Calculated properties

## bare RuAl(110), intact adsorbed AlMe2Cl, coverage 1.00 per nm²
r²SCAN on r²SCAN+rVV10 geometries results
remark: at best metastable, as a reacted form is lower
work function with the adsorbate: 4.62 eV

## bare Ru(0001), adsorbed product of the step AlMe3 → AlMe2* + Me*, coverage 0.99 per nm²
r²SCAN on r²SCAN+rVV10 geometries results
remark: the product may have lower forms
work function with the adsorbate: 4.44 eV

## bare NiAl(110) surface, reacted ClF3 (split into Cl (on Al and Ni) and 3 × F (on Al)), adsorption density 1.08 nm⁻²
r²SCAN on r²SCAN+rVV10 geometries results
remark: other products may be lower
work function with the adsorbate: 5.88 eV

## bare TiN(100) surface, intact adsorbed SiH2Cl2, adsorption density 0.86 nm⁻²
r²SCAN on r²SCAN+rVV10 geometries results
remark: at best metastable, as a reacted form is lower
work function with the adsorbate: 3.40 eV